First-principles data

According to rev-vdW-DF2, the reaction CHNH2* → NH2* + CH* on Rh(111) (remark: not checked against measurements) has an energy of reaction with all species adsorbed separately of -0.42 eV.